alpha-cristobalite SiO₂ (101) surface, single silanol coverage 4.9 /nm², reaction O-HfCl3* + iPrOH → O-HfCl2(OiPr)* + HCl (co-reactant's ligand exchange; following O-H* + HfCl4 → O-HfCl3* + HCl; the grafted Hf is bonded to one O and one OH of the surface), 1.63 nm² cell by RPBE//r²SCAN+rVV10 (remark: not checked against measurements) => ΔE_ads before reaction (negative if bound) -0.30 eV, net reaction energy including product desorption, from separated reactants to separated products 0.32 eV, best-site reaction energy including product desorption, from separated reactants to separated products (best of the sites found) 0.17 eV, reaction energy ΔE, separated reactants → adsorbed products (before desorption) 0.30 eV, desorption energy of the gas-phase product 0.02 eV